{"formula": "a-InGaZnO4 (low density, 5.24 g/cc)", "case": "O atom (neighbours Zn at 1.96 Å (which has 4 O), In at 2.09 Å (4 O), In at 2.15 Å (5 O), Zn at 2.26 Å (4 O); 3.34 Å from the defect) at an O vacancy holding two H (charge 0; as two H on metals; the missing O was bonded to 1 In, 1 Ga and 1 Zn; nearest metals Ga at 1.7 Å, Zn at 2.0 Å, In at 2.6 Å, Zn at 3.0 Å and In at 3.6 Å)", "xc": "LAK on r2SCAN geometries", "remark": "such values missed their lab check; a learned potential made the glass; includes a lasting rearrangement of the glass", "¹⁷O quadrupole coupling constant (C_Q) [MHz]": 3.99, "asymmetry parameter η of the electric field gradient tensor": 0.09}
{"formula": "the reactant complex of the gas-phase ligand exchange ScHCl2 + BH3 → ScH2Cl + BH2Cl", "case": "singlet", "xc": "ωB97X-D3(BJ)", "r(Sc–Cl) of the scissile bond [angstrom]": 2.27, "Mayer bond index of the Sc-Cl bond that the reaction cleaves": 1.11, "r(B–H) of the scissile bond [angstrom]": 1.25, "Mayer bond index of the B-H bond that the reaction cleaves": 0.71, "Sc–H separation for the bond created by the reaction [angstrom]": 2.08, "Mayer bond index of the Sc-H bond that the reaction creates": 0.26}
{"formula": "CH3* on Al/Ir-terminated IrAl(110) with 7.8 CH3/nm² preadsorbed", "case": "supercell area of 1.02 nm²", "xc": "r2SCAN+rVV10//rev-vdW-DF2", "remark": "the same calculation in rev-vdW-DF2 missed its lab check on clean surfaces", "energy of adsorption (negative = exothermic) [eV]": -1.02, "change in adsorbate binding energy from the clean surface (positive = weakened, negative = strengthened) [eV]": 0.91}
{"formula": "interstitial O near the interface of amorphous HfO2 on amorphous InGaZn4O7", "case": "4.0 Å into the amorphous InGaZn4O7 from interface 2, bonded to 1 O at charge +2, bonded to 4 Zn at charge -2", "xc": "DFT-r2SCAN", "remark": "one site in one model; shallow levels aren't counted", "energetically favored charge state with the Fermi level at the top of the valence band of amorphous InGaZn4O7 [e]": 2, "equilibrium charge state at E_F = E_C in a-InGaZn4O7 [e]": -2}
{"formula": "amorphous Ga-Zn-O with Ga:Zn = 1:2", "case": "Ga atom (bonded to 5 O; 2.40 Å from the defect) at interstitial H (charge +1; as a hydroxyl; nearest metals Ga at 2.4 Å, Zn at 2.5 Å, Zn at 2.6 Å, Zn at 2.8 Å and Ga at 2.9 Å)", "xc": "LAK on r2SCAN geometries", "remark": "such values missed their lab check; a learned potential made the glass; includes a lasting rearrangement of the glass", "⁷¹Ga quadrupolar coupling constant C_Q [MHz]": -12.7}
{"formula": "AlN", "case": "Ti replacing Al adjacent to S replacing N, charge 0, spin 1, about C3v symmetry, nucleus: Ti with 4 N at 2.04 to 2.42 Å and 1 S at 2.35 Å, part of the defect and with the most spin", "xc": "PBEsol on HSE06 geometries", "remark": "transition-metal guests' couplings missed their lab check; much of the isotropic part may be the PAW potential's error; the orbital term is left out, and may be large", "⁴⁷Ti isotropic hyperfine coupling constant [MHz]": 21.9}
{"formula": "the reaction Si3H8* → SiH3SiH2* + SiH3* on Si-terminated TaSi2(10-12) precovered with 7.9 CH3O per nm²", "case": "1.53 nm² cell", "xc": "harmonic transition-state theory on rev-vdW-DF2", "remark": "this method missed its lab check on clean surfaces' barriers; the surface itself rearranges; the layer rearranges into a lower form than its reference; an adsorbed state may be short-lived; it may split as it lands; the layer has a lower arrangement that the search missed; counts from the reactant's rearranged layer; the top may be too high, as its layer is in a higher form than the reactant's; the search may have missed a lower arrangement of the layer; may include a further rebuilding of the surface; getting through the layer probably has a higher barrier; only an estimate, as no saddle converged", "base-10 logarithm of the forward reaction rate constant in s⁻¹ at 200 °C": -5.6, "base-10 logarithm of the forward reaction rate constant in s⁻¹ at 300 °C": -2.9, "base-10 logarithm of the forward reaction rate constant in s⁻¹ at 400 °C": -1.0}
{"formula": "amorphous Ga-Zn-O with Ga:Zn = 2:1", "case": "O atom (bonded to 2 Ga and 1 Zn; 3.89 Å from the defect) at interstitial H (charge -1; as H on metal; nearest metals Ga at 1.6 Å, Ga at 2.5 Å, Ga at 2.9 Å, Ga at 3.0 Å and Ga at 3.2 Å)", "xc": "DFT-r2SCAN", "remark": "not checked against measurements; a learned potential made the glass; usually not the lowest form at this charge; without the cell's charged background, about 0.2 eV higher per unit of positive charge; with the core hole its sign may differ", "initial-state contribution to the O 1s binding energy shift from the average over O atoms in the defect-free film [eV]": -0.19, "O 1s binding energy shift without final-state effects, relative to the same atom in the absence of the defect [eV]": -0.04}
{"formula": "α-Al2O3", "case": "vacant O site adjacent to Hf replacing Al, charge 0, spin 1/2, about C1 symmetry, nucleus: O with 4 Al at 1.86 to 2.02 Å, 3.01 Å from the atom with the most spin", "xc": "DFT-HSE06", "¹⁷O isotropic hyperfine coupling constant [MHz]": -30.6, "electron–nuclear dipolar coupling constant T for ¹⁷O (A∥ = A_iso + 2T) [MHz]": -3.78, "eQV_zz/h at the ¹⁷O nucleus [MHz]": 2.60, "η_Q": 0.36, "atomic spin population (Voronoi partitioning) [electrons]": 0.029, "atomic s spin population ρ_s (PAW sphere) [electrons]": 0.003}
{"formula": "aqueous cleavage of the Si-O bond of SiF-O at a corner of the prism Si6O9, on the edge between its two triangles, whose other corners bear H (a cluster model of SiO2) by F⁻", "case": "3 additional explicit water molecules, 1 M etchant, associative mechanism", "xc": "ωB97M-V/C-PCM//B3LYP-D4", "remark": "this method missed its lab check", "free energy of the pre-reaction complex with respect to the isolated reactants at 25 °C [kJ mol⁻¹]": 33.1, "free energy of the Si–F bond-forming transition state TS1 relative to the isolated reactants at 25 °C [kJ mol⁻¹]": 43.0, "ΔG for forming the first intermediate, an adduct, from the separate reactants at 25 °C [kJ mol⁻¹]": -2.4, "free energy of the second transition state (formation of the Si–O bond) relative to the isolated reactants at 25 °C [kJ mol⁻¹]": 8.0, "Gibbs free energy of the second intermediate (adduct) relative to the separated reactants at 25 °C [kJ mol⁻¹]": 2.2, "Gibbs free energy at 25 °C of the 3rd activated complex (Si-O bond scission plus 3 hydrogen transfers) minus that of the isolated reactants [kJ mol⁻¹]": 49.9}
{"formula": "amorphous In-Zn-O with In:Zn = 2:1", "case": "O atom (bonded to 1 In and 3 Zn; 2.84 Å from the defect) at interstitial H (charge -1; as a hydroxyl; nearest metals In at 2.4 Å, In at 2.7 Å, In at 2.7 Å, In at 2.8 Å and Zn at 2.8 Å)", "xc": "LAK on r2SCAN geometries", "remark": "such values missed their lab check; a learned potential made the glass; the structure isn't a minimum in HSE06; it may ionize in a larger cell; metals trap two of the electrons, and in HSE06 such forms are almost never as stable as charge +1", "¹⁷O quadrupole coupling constant (C_Q) [MHz]": -1.80}
{"formula": "a-In–Ga–Zn–O with cation ratio In:Ga:Zn = 2:1:1", "case": "In atom (bonded to 6 O at 2.14 to 2.41 Å), non-defective cell, melt-quench realization 8", "xc": "HSE06 on r2SCAN geometries", "remark": "such values missed their lab check, which had only other elements; a learned potential made the glass", "C_Q(¹¹⁵In) [MHz]": 230}
{"formula": "reaction Ir(Me-amd)(CO)2* → Ir(CO)2* + Me-amd* on Ir(111) precovered with 5.0 C2H5 per nm²", "case": "1.61 nm² cell, Me-amd: N,N'-dimethylacetamidinate", "xc": "RPBE//rev-vdW-DF2", "remark": "the barrier may be far too high, as the path may not begin at the reactant's lowest pose; the saddle has no imaginary mode on a rigid slab; the saddle is mainly another motion than the bond's breaking", "transition-state energy relative to the gas-phase reactant [eV]": 4.26, "transition-state destabilization relative to the clean surface, both energies referenced to the gas (positive = less stable) [eV]": 4.91}
{"formula": "bare (111) surface of cubic bixbyite In2O3", "case": "N atom (bonded to 2 H and C, and to In of the surface; donating an H bond to O) of intact adsorbed aniline, at a coverage of 0.56/nm²", "xc": "PBEsol ΔSCF on r2SCAN+rVV10 geometries", "BE(N 1s) relative to E_vac of the surface prior to adsorption (single-line experimental calibration) [eV]": 405.39}
{"formula": "Mo3Al", "sg": "Pm-3n", "case": "Ga diffusing by the vacancy mechanism, Ga substituting for Mo together with an Mo vacancy as the initial state, whose lowest-energy solute-vacancy complex places Ga on an Al site", "xc": "DFT-r2SCAN", "remark": "not checked against measurements; the host rearranges differently round the pair and the lone vacancy", "vacancy–solute binding energy, positive for attraction [eV]": 1.13}
{"formula": "O-site N near the a-SiO2/a-InGaZnO4 interface", "case": "site in the amorphous InGaZnO4 film, 2.5 Å off interface 1, bonds to 1 gallium, 1 indium and 1 zinc", "xc": "HISS", "remark": "one site in one model; includes a wider rearrangement of the stack; not converged with the cell's size; the same calculation in HSE06 missed its lab check", "(+2/-1) charge transition level above the a-InGaZnO4 VBM [eV]": 2.42}